First-principles data

According to AMSET without the carriers' screening of phonons (r2SCAN's bands fitted to HSE06's, with spin-orbit coupling), orthorhombic SrY₂O₄ [Pnma] has an AMSET electron drift mobility at T = 900 K of 3 cm²/(V s), an AMSET power factor at 900 K and optimal electron doping of 2.1 μW/(cm K²), a Seebeck coefficient calculated with AMSET at 900 K and an electron concentration of 10¹⁹ cm⁻³ of -392 μV/K, a ZT at optimal n-type doping (T = 900 K, assumed κ_L) of 0.16, an electron mobility μ_e at 900 K along the second-highest-mobility axis (AMSET) of 3 cm²/(V s) and a polar optical phonon scattering rate of electrons in the pure crystal at 900 K of 761.0 per ps.

According to AMSET without the carriers' screening of phonons (r2SCAN's bands fitted to HSE06's, with spin-orbit coupling), trigonal SrZn₂N₂ [P3̄m1] has an AMSET electron drift mobility at T = 900 K of 60 cm²/(V s), an AMSET power factor at 900 K and optimal electron doping of 4.0 μW/(cm K²), a Seebeck coefficient calculated with AMSET at 900 K and an electron concentration of 10¹⁹ cm⁻³ of -207 μV/K, a ZT at optimal n-type doping (T = 900 K, assumed κ_L) of 0.28, an electron mobility μ_e at 900 K along the second-highest-mobility axis (AMSET) of 61 cm²/(V s) and a polar optical phonon scattering rate of electrons in the pure crystal at 900 K of 147.9 per ps.

At the AMSET without the carriers' screening of phonons (r2SCAN's bands fitted to HSE06's, with spin-orbit coupling) level, orthorhombic Li₅BiS₄ [Immm] shows an AMSET electron drift mobility at T = 900 K of 2 cm²/(V s), an AMSET power factor at 900 K and optimal electron doping of 3.1 μW/(cm K²), a Seebeck coefficient calculated with AMSET at 900 K and an electron concentration of 10¹⁹ cm⁻³ of -477 μV/K, a ZT at optimal n-type doping (T = 900 K, assumed κ_L) of 0.25, an electron mobility μ_e at 900 K along the second-highest-mobility axis (AMSET) of 1 cm²/(V s) and a polar optical phonon scattering rate of electrons in the pure crystal at 900 K of 776.9 per ps.

According to AMSET without the carriers' screening of phonons (r2SCAN's bands fitted to HSE06's, with spin-orbit coupling), tetragonal Mg₂SnSiP₄ [I4̄] has an AMSET electron drift mobility at T = 900 K of 30 cm²/(V s), a Seebeck coefficient calculated with AMSET at 900 K and an electron concentration of 10¹⁹ cm⁻³ of -432 μV/K, an electron mobility μ_e at 900 K along the second-highest-mobility axis (AMSET) of 29 cm²/(V s), a polar optical phonon scattering rate of electrons in the pure crystal at 900 K of 92.6 per ps, a relative contribution of polar optical phonons to electron scattering in the pure crystal at 900 K of 89 % and a σ (AMSET, n_e = 10¹⁹ cm⁻³, T = 900 K) of 39 S/cm.

According to AMSET without the carriers' screening of phonons (r2SCAN's bands fitted to HSE06's, with spin-orbit coupling), Cd4TeSe3 [Pmm2] has an AMSET electron drift mobility at T = 900 K of 109 cm²/(V s), an AMSET power factor at 900 K and optimal electron doping of 4.4 μW/(cm K²), a Seebeck coefficient calculated with AMSET at 900 K and an electron concentration of 10¹⁹ cm⁻³ of -176 μV/K, a ZT at optimal n-type doping (T = 900 K, assumed κ_L) of 0.32, an electron mobility μ_e at 900 K along the second-highest-mobility axis (AMSET) of 109 cm²/(V s) and a polar optical phonon scattering rate of electrons in the pure crystal at 900 K of 113.1 per ps.

According to AMSET without the carriers' screening of phonons (r2SCAN's bands fitted to HSE06's, with spin-orbit coupling), Y2BeO4 [Pnma] has an AMSET electron drift mobility at T = 900 K of 5 cm²/(V s), an AMSET power factor at 900 K and optimal electron doping of 1.6 μW/(cm K²), a Seebeck coefficient calculated with AMSET at 900 K and an electron concentration of 10¹⁹ cm⁻³ of -331 μV/K, a ZT at optimal n-type doping (T = 900 K, assumed κ_L) of 0.13, an electron mobility μ_e at 900 K along the second-highest-mobility axis (AMSET) of 4 cm²/(V s) and a polar optical phonon scattering rate of electrons in the pure crystal at 900 K of 585.4 per ps.

At the AMSET without the carriers' screening of phonons (r2SCAN's bands fitted to HSE06's, without spin-orbit coupling) level, rhombohedral Ba₃Mo₂O₉ [R3̄c] (temperature: 900, bands: hse06, carriers: electrons, doping: 19) shows an AMSET electron drift mobility at T = 900 K of 0.0 cm²/(V s), an electron mobility μ_e at 900 K along the second-highest-mobility axis (AMSET) of 0.0 cm²/(V s), a relative contribution of polar optical phonons to electron scattering in the pure crystal at 900 K of 98 %, a polar optical phonon scattering rate of electrons in the pure crystal at 900 K of 1513.2 per ps, an electron mobility at n = 10¹⁹ cm⁻³ and 900 K (AMSET) of 0.0 cm²/(V s) and a σ (AMSET, n_e = 10¹⁹ cm⁻³, T = 900 K) of 0.00 S/cm.

At the AMSET without the carriers' screening of phonons (r2SCAN's bands fitted to HSE06's, with spin-orbit coupling) level, monoclinic W₂SbAs₃O₁₂ [Pm] shows an AMSET electron drift mobility at T = 900 K of 2 cm²/(V s), an AMSET power factor at 900 K and optimal electron doping of 2.5 μW/(cm K²), a Seebeck coefficient calculated with AMSET at 900 K and an electron concentration of 10¹⁹ cm⁻³ of -423 μV/K, a ZT at optimal n-type doping (T = 900 K, assumed κ_L) of 0.16, an electron mobility μ_e at 900 K along the second-highest-mobility axis (AMSET) of 3 cm²/(V s) and a polar optical phonon scattering rate of electrons in the pure crystal at 900 K of 573.5 per ps.

At the AMSET without the carriers' screening of phonons (r2SCAN's bands fitted to HSE06's, with spin-orbit coupling) level, ilmenite-type CuVO₃ [R3̄] shows an AMSET electron drift mobility at T = 900 K of 2 cm²/(V s), an AMSET power factor at 900 K and optimal electron doping of 13.9 μW/(cm K²), a Seebeck coefficient calculated with AMSET at 900 K and an electron concentration of 10¹⁹ cm⁻³ of -650 μV/K, a ZT at optimal n-type doping (T = 900 K, assumed κ_L) of 1.02, an electron mobility μ_e at 900 K along the second-highest-mobility axis (AMSET) of 2 cm²/(V s) and a polar optical phonon scattering rate of electrons in the pure crystal at 900 K of 209.3 per ps.

According to AMSET, without screening, in r2SCAN with spin-orbit coupling, tetragonal MgSnP₂ [I4̄2d] (temperature: 900, carriers: electrons, doping: 19) has an AMSET electron drift mobility at T = 900 K of 38 cm²/(V s), a Seebeck coefficient calculated with AMSET at 900 K and an electron concentration of 10¹⁹ cm⁻³ of -429 μV/K and an AMSET power factor at 900 K and optimal electron doping of 37.9 μW/(cm K²).

According to AMSET without the carriers' screening of phonons (r2SCAN's bands fitted to HSE06's, with spin-orbit coupling), Y4In4O11 [P1] has an AMSET electron drift mobility at T = 900 K of 2 cm²/(V s), an AMSET power factor at 900 K and optimal electron doping of 2.8 μW/(cm K²), a Seebeck coefficient calculated with AMSET at 900 K and an electron concentration of 10¹⁹ cm⁻³ of -457 μV/K, a ZT at optimal n-type doping (T = 900 K, assumed κ_L) of 0.23, an electron mobility μ_e at 900 K along the second-highest-mobility axis (AMSET) of 1 cm²/(V s) and a polar optical phonon scattering rate of electrons in the pure crystal at 900 K of 834.1 per ps.

According to AMSET without the carriers' screening of phonons (r2SCAN's bands fitted to HSE06's, with spin-orbit coupling), tetragonal Cd₂PI [I4̄2d] has an AMSET electron drift mobility at T = 900 K of 36 cm²/(V s), an AMSET power factor at 900 K and optimal electron doping of 2.9 μW/(cm K²), a Seebeck coefficient calculated with AMSET at 900 K and an electron concentration of 10¹⁹ cm⁻³ of -217 μV/K, a ZT at optimal n-type doping (T = 900 K, assumed κ_L) of 0.22, an electron mobility μ_e at 900 K along the second-highest-mobility axis (AMSET) of 37 cm²/(V s) and a polar optical phonon scattering rate of electrons in the pure crystal at 900 K of 252.6 per ps.

According to AMSET without the carriers' screening of phonons (r2SCAN's bands fitted to HSE06's, with spin-orbit coupling), perovskite SrBiO₃ has an AMSET electron drift mobility at T = 900 K of 12 cm²/(V s), an AMSET power factor at 900 K and optimal electron doping of 7.0 μW/(cm K²), a Seebeck coefficient calculated with AMSET at 900 K and an electron concentration of 10¹⁹ cm⁻³ of -347 μV/K, a ZT at optimal n-type doping (T = 900 K, assumed κ_L) of 0.38, an electron mobility μ_e at 900 K along the second-highest-mobility axis (AMSET) of 11 cm²/(V s) and a polar optical phonon scattering rate of electrons in the pure crystal at 900 K of 333.7 per ps.

According to AMSET without the carriers' screening of phonons (r2SCAN's bands fitted to HSE06's, without spin-orbit coupling), cubic K₂Sn₂O₃ (temperature: 900, bands: hse06, carriers: electrons, doping: 19) has an AMSET electron drift mobility at T = 900 K of 6 cm²/(V s), an electron mobility μ_e at 900 K along the second-highest-mobility axis (AMSET) of 6 cm²/(V s), a relative contribution of polar optical phonons to electron scattering in the pure crystal at 900 K of 97 %, a polar optical phonon scattering rate of electrons in the pure crystal at 900 K of 319.6 per ps, an electron mobility at n = 10¹⁹ cm⁻³ and 900 K (AMSET) of 5 cm²/(V s) and a σ (AMSET, n_e = 10¹⁹ cm⁻³, T = 900 K) of 8 S/cm.

According to AMSET without the carriers' screening of phonons (r2SCAN's bands fitted to HSE06's, with spin-orbit coupling), orthorhombic BaCu₂SnSe₄ [Ama2] has an AMSET electron drift mobility at T = 900 K of 16 cm²/(V s), an AMSET power factor at 900 K and optimal electron doping of 6.1 μW/(cm K²), a Seebeck coefficient calculated with AMSET at 900 K and an electron concentration of 10¹⁹ cm⁻³ of -365 μV/K, a ZT at optimal n-type doping (T = 900 K, assumed κ_L) of 0.46, an electron mobility μ_e at 900 K along the second-highest-mobility axis (AMSET) of 16 cm²/(V s) and a polar optical phonon scattering rate of electrons in the pure crystal at 900 K of 168.8 per ps.

At the AMSET without the carriers' screening of phonons (r2SCAN's bands fitted to HSE06's, with spin-orbit coupling) level, MgBe2Se3 [Cmc21] (temperature: 900, bands: hse06, carriers: electrons, doping: 19) shows an AMSET electron drift mobility at T = 900 K of 13 cm²/(V s), an electron mobility μ_e at 900 K along the second-highest-mobility axis (AMSET) of 14 cm²/(V s), a relative contribution of polar optical phonons to electron scattering in the pure crystal at 900 K of 95 %, a polar optical phonon scattering rate of electrons in the pure crystal at 900 K of 201.6 per ps, an electron mobility at n = 10¹⁹ cm⁻³ and 900 K (AMSET) of 10 cm²/(V s) and a σ (AMSET, n_e = 10¹⁹ cm⁻³, T = 900 K) of 17 S/cm.

At the AMSET without the carriers' screening of phonons (r2SCAN's bands fitted to HSE06's, with spin-orbit coupling) level, InSbS4 [P2/m] shows an AMSET electron drift mobility at T = 900 K of 11 cm²/(V s), an AMSET power factor at 900 K and optimal electron doping of 9.8 μW/(cm K²), a Seebeck coefficient calculated with AMSET at 900 K and an electron concentration of 10¹⁹ cm⁻³ of -422 μV/K, a ZT at optimal n-type doping (T = 900 K, assumed κ_L) of 0.60, an electron mobility μ_e at 900 K along the second-highest-mobility axis (AMSET) of 10 cm²/(V s) and a polar optical phonon scattering rate of electrons in the pure crystal at 900 K of 244.5 per ps.

According to AMSET without the carriers' screening of phonons (r2SCAN's bands fitted to HSE06's, with spin-orbit coupling), calcite-type InBO₃ [R3̄c] has an AMSET electron drift mobility at T = 900 K of 6 cm²/(V s), an AMSET power factor at 900 K and optimal electron doping of 2.3 μW/(cm K²), a Seebeck coefficient calculated with AMSET at 900 K and an electron concentration of 10¹⁹ cm⁻³ of -328 μV/K, a ZT at optimal n-type doping (T = 900 K, assumed κ_L) of 0.17, an electron mobility μ_e at 900 K along the second-highest-mobility axis (AMSET) of 7 cm²/(V s) and a polar optical phonon scattering rate of electrons in the pure crystal at 900 K of 554.4 per ps.

At the AMSET without the carriers' screening of phonons (r2SCAN's bands fitted to HSE06's, with spin-orbit coupling) level, CaWO4 [I41/a] shows an AMSET electron drift mobility at T = 900 K of 0.0 cm²/(V s), an AMSET power factor at 900 K and optimal electron doping of 1.2 μW/(cm K²), a Seebeck coefficient calculated with AMSET at 900 K and an electron concentration of 10¹⁹ cm⁻³ of -592 μV/K, a ZT at optimal n-type doping (T = 900 K, assumed κ_L) of 0.11, an electron mobility μ_e at 900 K along the second-highest-mobility axis (AMSET) of 0.0 cm²/(V s) and a polar optical phonon scattering rate of electrons in the pure crystal at 900 K of 1109.0 per ps.

At the AMSET without the carriers' screening of phonons (r2SCAN's bands fitted to HSE06's, with spin-orbit coupling) level, tetragonal MgIn₂O₄ [P4₁22] (temperature: 900, bands: hse06, carriers: electrons, doping: 19) shows an AMSET electron drift mobility at T = 900 K of 20 cm²/(V s), an electron mobility μ_e at 900 K along the second-highest-mobility axis (AMSET) of 20 cm²/(V s), a relative contribution of polar optical phonons to electron scattering in the pure crystal at 900 K of 99 %, a polar optical phonon scattering rate of electrons in the pure crystal at 900 K of 298.6 per ps, an electron mobility at n = 10¹⁹ cm⁻³ and 900 K (AMSET) of 18 cm²/(V s) and a σ (AMSET, n_e = 10¹⁹ cm⁻³, T = 900 K) of 28 S/cm.

According to AMSET without the carriers' screening of phonons (r2SCAN's bands fitted to HSE06's, with spin-orbit coupling), monoclinic Ba₄Cu₂O₇ [C2/m] (temperature: 900, bands: hse06, carriers: electrons, doping: 19) has an AMSET electron drift mobility at T = 900 K of 0.0 cm²/(V s), an electron mobility μ_e at 900 K along the second-highest-mobility axis (AMSET) of 0.0 cm²/(V s), a relative contribution of polar optical phonons to electron scattering in the pure crystal at 900 K of 98 %, a polar optical phonon scattering rate of electrons in the pure crystal at 900 K of 1543.7 per ps, an electron mobility at n = 10¹⁹ cm⁻³ and 900 K (AMSET) of 0.0 cm²/(V s) and a σ (AMSET, n_e = 10¹⁹ cm⁻³, T = 900 K) of 1 S/cm.

According to AMSET without the carriers' screening of phonons (r2SCAN's bands fitted to HSE06's, with spin-orbit coupling), tetragonal CdZn₄Se₅ [I4̄m2] has an AMSET electron drift mobility at T = 900 K of 88 cm²/(V s), an AMSET power factor at 900 K and optimal electron doping of 4.9 μW/(cm K²), a Seebeck coefficient calculated with AMSET at 900 K and an electron concentration of 10¹⁹ cm⁻³ of -197 μV/K, a ZT at optimal n-type doping (T = 900 K, assumed κ_L) of 0.34, an electron mobility μ_e at 900 K along the second-highest-mobility axis (AMSET) of 90 cm²/(V s) and a polar optical phonon scattering rate of electrons in the pure crystal at 900 K of 122.3 per ps.

According to AMSET without the carriers' screening of phonons (r2SCAN's bands fitted to HSE06's, with spin-orbit coupling), orthorhombic BaYAgTe₃ [Cmcm] has an AMSET electron drift mobility at T = 900 K of 9 cm²/(V s), an AMSET power factor at 900 K and optimal electron doping of 5.7 μW/(cm K²), a Seebeck coefficient calculated with AMSET at 900 K and an electron concentration of 10¹⁹ cm⁻³ of -388 μV/K, a ZT at optimal n-type doping (T = 900 K, assumed κ_L) of 0.39, an electron mobility μ_e at 900 K along the second-highest-mobility axis (AMSET) of 6 cm²/(V s) and a polar optical phonon scattering rate of electrons in the pure crystal at 900 K of 342.8 per ps.

At the AMSET without the carriers' screening of phonons (r2SCAN's bands fitted to HSE06's, with spin-orbit coupling) level, tetragonal RbInTe₂ [I4/mcm] shows an AMSET electron drift mobility at T = 900 K of 20 cm²/(V s), an AMSET power factor at 900 K and optimal electron doping of 9.2 μW/(cm K²), a Seebeck coefficient calculated with AMSET at 900 K and an electron concentration of 10¹⁹ cm⁻³ of -363 μV/K, a ZT at optimal n-type doping (T = 900 K, assumed κ_L) of 0.57, an electron mobility μ_e at 900 K along the second-highest-mobility axis (AMSET) of 17 cm²/(V s) and a polar optical phonon scattering rate of electrons in the pure crystal at 900 K of 228.1 per ps.